DFT results

Crystal & Symmetry & Case & Method & Electron work function [eV] \\
\hline
trigonal Co$_2$Rh (11$\bar{2}$0) surface & P$\bar{3}$m1 & 5.2 Å thin film & GGA-PBE & 4.45 \\
tetragonal As$_2$Ni$_4$Zr (001) surface & P4$_2$/mnm & 5.6 Å thin film & GGA-PBEsol & 4.54 \\